First-principles data

S2 Se2 Sn1 W1 [P-3m1, trigonal] by r2SCAN (remark: doubtful: it includes the strain energy of another functional's geometry) => formation energy -0.37 eV/atom
In1 La1 N4 Sc2 [Pmmm, orthorhombic] by PET-OMat-S (machine-learned potential) => lowest ω_opt(Γ) (< 0 if imaginary) -228.2 cm^-1
As2 Cd1 P2 Sn2 Zn1 [C2, monoclinic] by PET-MAD-S 1.6 (machine-learned potential) => average volume per atom 25.4 Å³ per atom
CsRbH2S2 [Pm], -0.75% biaxial strain in the (100) plane by HSE06 => calculated min. direct gap 4.155 eV
Ga2 Ge1 N4 Zn1 [I-42m, tetragonal] by PBEsol => average volume per atom 11.3 Å³ per atom
Cd3 Te4 Zn1 [P3m1, trigonal] by PET-OMAD-S+D3(BJ) (machine-learned potential) => K_0 46 GPa
zincblende CdS [F-43m, cubic], +3% shear strain between [110] and [001] by r2SCAN => elastic strain energy 1.859 meV atom⁻¹, tangential stress 0.774 GPa
Ni1 Se1 Te1 [Pmn21, orthorhombic] by MACE-MPA-0 (machine-learned potential) => average volume per atom 20.5 Å³ per atom
K6 O2 Te1 [P-31m, trigonal] by SevenNet-l3i5 (machine-learned potential) => formation energy -1.06 eV/atom
Si1 Ti2 [I4/mcm, tetragonal] by SevenNet-l3i5 (machine-learned potential) => average volume per atom 15.9 Å³ per atom
Al3 As5 B2 [R3m, rhombohedral], -1.2% biaxial strain in the (10-10) plane by r2SCAN => average volume per atom 18.9 Å³ per atom
Hf1 Si1 Ta1 [P4/nmm, tetragonal] by PBEsol => formation energy -0.70 eV/atom